First-principles data

formula & symmetry & functional & lattice thermal conductivity in its best direction at 300 K by the Boltzmann equation in r2SCAN [W/(m K)] \\
\hline
Ba5Sb4 & Cmce & DFT-r2SCAN & 0.95 \\